Task: estimate the B3LYP-D4/C-PCM with 12 explicit outer waters result for the monoanion [Mn(OH)₃(H₂O)₂]⁻ in water solution (trigonal bipyramidal, sextet).
Answer: average Mn–OH bond length 2.079 Å, average Mn–OH₂ bond length 2.326 Å, average number of HBs donated to the outer solvating waters 6 and ⟨nHB⟩ accepted from outer-shell waters 7